Simulation summary

At the DFT (r2SCAN) level, La4Ag3Au [Pm] (remark: metallic, and in good metals electrons carry most of the heat) shows a bulk-to-shear modulus ratio of 3.66, a longitudinal sound velocity v_L of 3.15 km s⁻¹, a transverse sound velocity of 1.41 km s⁻¹, an average sound velocity of 1.59 km s⁻¹, a Debye temp. of 155 K and a minimal lattice thermal conductivity (k_min) of 0.36 W m⁻¹ K⁻¹.
At the r²SCAN+U level, FeInCr2O8 [C2/m] shows a bulk-to-shear modulus ratio of 1.90, a longitudinal sound velocity v_L of 5.86 km s⁻¹, a transverse sound velocity of 3.26 km s⁻¹, an average sound velocity of 3.63 km s⁻¹, a Debye temp. of 463 K and a minimal lattice thermal conductivity (k_min) of 1.3 W m⁻¹ K⁻¹.
According to r²SCAN+rVV10, BaZr2Bi2 [I4/mmm, #139] (remark: metallic, and in good metals electrons carry most of the heat) has a bulk-to-shear modulus ratio of 2.00, a longitudinal sound velocity v_L of 3.26 km s⁻¹, a transverse sound velocity of 1.79 km s⁻¹, an average sound velocity of 1.99 km s⁻¹, a Debye temp. of 188 K and a minimal lattice thermal conductivity (k_min) of 0.38 W m⁻¹ K⁻¹.
According to r²SCAN+rVV10, CrIrTe4 [C2/m] (remark: metallic, and in good metals electrons carry most of the heat) has a bulk-to-shear modulus ratio of 2.71, a longitudinal sound velocity v_L of 2.96 km s⁻¹, a transverse sound velocity of 1.47 km s⁻¹, an average sound velocity of 1.65 km s⁻¹, a Debye temp. of 168 K and a minimal lattice thermal conductivity (k_min) of 0.38 W m⁻¹ K⁻¹.